DFT results

1. adsorbate-free In$_{0.5}$Ga$_{0.5}$As(110), etch step *GaF + HF(g) → *GaF-F + H (on 1 As) (HF splitting its H-F bond; once the site has reacted with 1 HF), 1.46 nm² slab model: r²SCAN+rVV10 (remark: not checked against measurements; the alloy is an ordered stand-in) adsorption energy E$_{ads}$ before reaction (negative = exothermic) -1.11 eV, E(product) − E(separated reactants) -0.30 eV